DFT results

LiInO2 (space group R-3m) | MACE-MPA-0+D3(BJ) (machine-learned potential) | lowest optical phonon frequency at Γ (imaginary shown as negative): 122.0 cm-1